Computed values

Al12WNbTa2 [Pmmm], substitutional Cd on the Al site (Cd_{Al}) (site 1 of 6), 1 in 24 / GGA-PBE / density of states within about 0.4 eV of the Fermi energy: 0.196 states/eV per atom